DFT results

## ordered Sn0.2Si0.8C in No. 156, In_{Sn} defect, 1 in 4
PBE results
lattice constant a: 3.186 Å
lattice constant c: 13.23 Å
mean distance from the doped site to its 4 nearest neighbours: 2.143 Å
change in volume per atom: -0.178 %

## GaIn2As3 in No. 156
PBEsol results
lattice constant a: 4.205 Å
lattice constant c: 10.33 Å
density: 5.503 g/cm³
mean distance to the nearest neighbour: 2.542 Å
shortest distance between two atoms: 2.450 Å